* reaction Ni(Me-amd)2* → Ni(Me-amd)* + Me-amd* on Ni-terminated δ-Ni2Si(100) (axes b < a < c) precovered with 6.4 CH3 per nm², 1.57 nm² cell, Me-amd: N,N'-dimethylacetamidinate: rev-vdW-DF2 (remark: the barrier may be too high, as the path starts above the reactants' lowest state; the saddle has no imaginary mode on a rigid slab; the surface itself rearranges; the layer rearranges into a higher form than its reference, and a lower one may exist; DFT didn't follow the whole path; the saddle is mainly another motion than the bond's breaking) Ni-N distance in the transition state (breaking bond) 2.13 Å, net Bader charge on the adsorbate in the transition state -0.52 e, zero-point correction to the forward barrier 0.02 eV